Crystal  Space group  Method  Result
CaMg2FeH8  P-3m1  r²SCAN  G 51.3 GPa; modulus of elasticity 120 GPa; Poisson's ratio ν 0.17; density 2.42 g cm⁻³; modulus of hydrostatic compression 59.2 GPa; universal anisotropy index A^U 0.06
Na3B6O10Br  No. 62  r²SCAN  volume 11.9 Å^3/atom
Cs2CaMgSb2  No. 115  r2SCAN+rVV10  VB1–VB2 splitting 0.00 eV
BaPt3Au2  No. 191  r²SCAN  absorption cross section per unit volume of a small sphere in water from 400 to 700 nm 17 μm²/μm³; absorption cross section per unit volume of a small sphere in water from 700 to 1350 nm 4.1 μm²/μm³
LaNiAgGe2  No. 119  r²SCAN  average volume of lanthanum atoms by Bader partitioning 21.9 Å³; average volume of nickel atoms by Bader partitioning 15.4 Å³; average volume of silver atoms by Bader partitioning 18.8 Å³; average volume of germanium atoms by Bader partitioning 19.7 Å³
CdSeF6  No. 148  r2SCAN + SOC  r2SCAN+SOC band gap 3.82 eV
ZrPtPb  No. 216  r²SCAN  electron effective mass mn* (density of states) 1.9 m₀; effective density of states in the conduction band at 300 K 6.4e+19 cm^-3; energy difference between the first and second conduction bands 0.64 eV; effective mass of a hole (m*h) 0.70 m₀; hole DOS mass mdh 2.1 m₀; VB effective density of states at 300 K 7.6e+19 cm^-3
Ca3Ni7C2  No. 166  r²SCAN  real part of the dielectric constant at a wavelength of 633 nm -1.6; imaginary permittivity ε″ at 633 nm 16